## hydroxylated (0001) surface of α-Al2O3 with a bridging OH density of 15.3 nm⁻², surface Al atom (bonded to 5 O, and to N of the adsorbate; 0.9 Å below the adsorbate-free surface's top heavy atom) beside the adsorbed product of the step OH* + aniline → NHPh* + H2O, adsorbate coverage of 0.73 per nm²
HSE06 ΔSCF on r²SCAN+rVV10 geometries results
remark: its calibration, in a metal, may not carry over; the product may have lower forms
core-level Al 2p3/2 binding energy (from the vacuum level of the adsorbate-free surface, calibrated to one measured line): 77.09 eV